Computed values

r2SCAN run on SrMg2H6 (P-31m, #162), substitutional gold impurity at the magnesium site (Au_Mg), site fraction 1/6 finished: net spin moment of the cell = 0.999 μB, largest spin moment on one atom = 0.243 μB
r2SCAN+SOC run on Pd6SiSb2 (P-62m, #189), (10-10) surface plane, thickness t = 18.1 Å finished: density of states within about 0.2 eV of the Fermi level = 0.312 states/eV per atom
HSE06 run on RbNbAsO5Cl (P4/nmm), (100) surface, 6.7 Å film finished: electron affinity = 2.8 eV
PET-OMat-S+D3(BJ) (machine-learned potential) run on K2VCl3F (Immm) (remark: not the ground state) finished: lowest optical phonon at the zone centre (negative if imaginary) = 59.99 cm⁻¹
PBEsol run on Ag2B2S3Se (C2), Te substituting for S (site 2 of 2), 1 in 12 finished: substitution energy = 1.3 eV
PBEsol run on Y3PtZn3Si2, (10-10)-oriented slab, approximately 12 Å thick, indexed in the ordered unit cell, with Lu on the outermost Y sites finished: mean distance to the nearest neighbour = 2.659 Å, height between the outermost atoms = 10.46 Å, distance from a replaced site to the nearest atom of the rest of the film = 2.684 Å
PBEsol+SOC run on TbAgTe2 (P-421m, #113), (100) surface plane, thickness t = 3.5 Å (remark: not the ground state) finished: largest spin moment on one atom = 5.506 μB, largest orbital moment on one atom, in size = 1.711 μB
r2SCAN+rVV10 run on La3Cu4P4O2 (I4/mmm, #139) finished: density of states within about 0.4 eV of the Fermi level = 0.267 states/eV per atom
r2SCAN run on In8PAs3Sb4 (Pm) finished: lattice constant a = 6.288 Å, lattice constant b = 4.459 Å, lattice constant c = 17.89 Å
PBEsol run on Al, (0001) film, about 14 Å thick (remark: doubtful) finished: density of states within about 0.2 eV of the Fermi level = 0.432 states/eV per atom
PBEsol run on CaPd3Au2 (P6/mmm, #191), substitutional platinum impurity at the palladium site (Pt_Pd), dopant: Pt, 11.1% finished: density of states within about 0.4 eV of the Fermi level = 0.561 states/eV per atom
r2SCAN+SOC run on PtPd5GeSi2 (Amm2, #38) finished: density of states within about 0.4 eV of the Fermi level = 0.217 states/eV per atom